First-principles data

N3 Ta1 V1 (#62)
functional: r2SCAN meta-GGA
density: 10.03 g/cm³
energy above competing phases: 161 meV/atom
cohesive energy: 6.46 eV/atom
states at Fermi level: 0.29 per eV per atom

Ba2 H6 Os1 (#164)
functional: DFT (PBE)
density: 6.20 g/cm³
energy above competing phases: 91 meV/atom
cohesive energy: 3.31 eV/atom

Sc7Ni2Te2 (Imm2), no spin
functional: r2SCAN meta-GGA
density: 4.82 g/cm³
cohesive energy: 4.51 eV/atom
states at Fermi level: 0.817 per eV per atom

Cr6 Pt1 W1 (#200)
functional: r2SCAN meta-GGA
density: 10.35 g/cm³
energy above competing phases: 309 meV/atom
cohesive energy: 4.13 eV/atom
states at Fermi level: 0.47 per eV per atom

Ba2 Hg1 Sn1 (#225)
functional: r2SCAN+rVV10
density: 6.73 g/cm³
energy above competing phases: -27 meV/atom
cohesive energy: 2.94 eV/atom

FeVO3(TeO3) (Pm)
functional: DFT (PBE)
density: 2.64 g/cm³
energy above competing phases: 62 meV/atom
cohesive energy: 5.05 eV/atom

Cd1 Cl6 Ti2 (#5)
functional: r2SCAN+U+rVV10
density: 3.26 g/cm³
energy above competing phases: 58 meV/atom

FeF2·2H2O (#12)
functional: r2SCAN+rVV10
density: 2.84 g/cm³
energy above competing phases: 6 meV/atom
cohesive energy: 3.92 eV/atom

F4 Li2 Pd1 (#14)
functional: r2SCAN meta-GGA
density: 3.79 g/cm³
cohesive energy: 3.90 eV/atom

C6 Ca1 La3 (#161)
functional: r2SCAN meta-GGA
density: 5.15 g/cm³
cohesive energy: 6.20 eV/atom
states at Fermi level: 0.54 per eV per atom

HfNi2Zn (Fm-3m)
functional: r2SCAN meta-GGA
density: 11.06 g/cm³
cohesive energy: 4.70 eV/atom
states at Fermi level: 0.58 per eV per atom

K1 Na1 O1 (#70)
functional: DFT (PBE)
density: 2.30 g/cm³
energy above competing phases: 48 meV/atom
cohesive energy: 2.75 eV/atom